MACE-MPA-0 (machine-learned potential) run on Fe2CoPt (Pmm2, #25), +1.6% biaxial strain in the (001) plane, other dimensions held (remark: doubtful: it relaxed to a cell whose proportions differ from the given one's by over 8%) finished: energy relative to the unstrained structure = 7.894 meV per atom, mean in-plane stress (negative in compression) = 5.952 GPa
PBE run on 1T-HfS2 (P-3m1), +1.5% biaxial strain in the (0001) plane finished: electron effective mass = 0.63 m0
MACE-MPA-0 (machine-learned potential) run on CoPt3Ge2Si2 (Pm) finished: mean atomic volume = 15 A^3/atom
LDA run on La2GaAlO6 (C2/m, #12), -0.5% biaxial strain in the (001) plane finished: mean atomic volume = 11 A^3/atom
PBE run on Sn4Se3S (Pm-3m, #221), +2.4% biaxial strain in the (111) plane (remark: doubtful) finished: energy relative to the unstrained structure = 7.270 meV per atom
rev-vdW-DF2 run on boron nitride (Fmm2, #42), -0.75% biaxial strain in the (010) plane finished: lattice parameter a = 2.494 Å, b-axis lattice constant = 6.553 Å, c-axis length = 4.312 Å, mass per unit volume = 2.339 g/cm³, mean NN distance = 1.438 Å, d_min(N–first shell) = 1.438 Å [measured: unstrained BN (phase not stated): density = 2.27 g/cm³ (theoretical density)]
MACE-MPA-0 (machine-learned potential) run on Pd4SiGe3 (I4mm, #107) finished: heat of formation = -0.4 eV atom⁻¹
r²SCAN run on Li5AgO2S (P4/mmm, #123) finished: hole conductivity effective mass (directional harmonic mean) = 1.157 m0